Computed values

We ran DFT (r2SCAN) on Li2Pd3Zn intermetallic (P4/mmm) and found that its lowest ω_opt(Γ) (< 0 if imaginary) is 82.00 cm^-1. When CaYCuSi (calcium yttrium copper silicide) (F-43m) is calculated with hybrid DFT (HSE06), the lowest ω_opt(Γ) (< 0 if imaginary) is 97.59 cm^-1.